Computed values

At the GGA-PBEsol level, a neutral arsenic antisite on the sulfur site in Y8SiAs4S3 (R-3m, No. 166) (32-atom simulation cell) shows an electronic density of states near the Fermi level (within about 0.4 eV) of 0.216 states/eV per atom.
According to TM, a substitutional silver impurity at the rhodium site (8-fold site) in Rh3NiZn4 (P4/mmm, No. 123) (sublattice concentration 1/12) (remark: doubtful) has an electronic density of states near the Fermi level (within about 0.4 eV) of 0.524 states/eV per atom.
According to LAK, a substitutional phosphorus impurity at the nitrogen site (site 1 of 2) in Sc5N4 (R-3m, No. 166) (P doping level: 25%) has an electronic density of states near the Fermi level (within about 0.4 eV) of 0.316 states/eV per atom.
According to rev-vdW-DF2, a neutral vacancy on the lanthanum sublattice (8-fold site) in La2Pt3PdSn2 (P3m1, No. 156) (32-atom simulation cell) has an electronic density of states near the Fermi level (within about 0.4 eV) of 0.561 states/eV per atom.
According to DFT-LDA, a neutral aluminum antisite on the copper site in Rh3CuAl4 (Pmmm, No. 47) (32-atom simulation cell) has an electronic density of states near the Fermi level (within about 0.4 eV) of 0.314 states/eV per atom.
At the HSE level, a neutral Ta vacancy in LaTa6Sn6 (P6/mmm) (26-atom cell) shows an electronic density of states near the Fermi level (within about 0.4 eV) of 0.362 states/eV per atom.
According to r²SCAN, S substituting for N (site 3 of 4) in Ga3Al3N4P2 (P3m1) (1 in 12) has an electronic density of states near the Fermi level (within about 0.4 eV) of 0.118 states/eV per atom.
At the rVV10 level, P substituting for Se (site 7 of 7) in HfZr4Se7Te3 (P3m1) (1 in 21) shows an electronic density of states near the Fermi level (within about 0.4 eV) of 0.255 states/eV per atom.
At the HSE level, a neutral vacancy on the chromium sublattice (site 3 of 3) in Ti3Cr3CN5 (P3m1, No. 156) (48-atom simulation cell) (remark: not the ground state) shows an electronic density of states near the Fermi level (within about 0.4 eV) of 0.175 states/eV per atom, a spin polarisation in the vicinity of the Fermi level of 3.99 %, a total spin moment per cell of 30.05 μB and a maximum local spin moment of 2.643 μB.
At the GGA-PBEsol level, CrO2 (chromium dioxide) (Pnma, No. 62) shows an electronic density of states near the Fermi level (within about 0.4 eV) of 0.394 states/eV per atom, a spin polarisation in the vicinity of the Fermi level of 99.84 % and a maximum local spin moment of 2.054 μB.
According to r²SCAN, CuMn2GeO6 (R3, No. 146) has an electronic density of states near the Fermi level (within about 0.4 eV) of 0.396 states/eV per atom, a spin polarisation in the vicinity of the Fermi level of 99.63 % and a maximum local spin moment of 4.081 μB.
At the r2SCAN+SOC level, Sn substituting for Ge in La5Rh2Ge (Fmmm) (1 in 4) shows an electronic density of states near the Fermi level (within about 0.4 eV) of 0.866 states/eV per atom.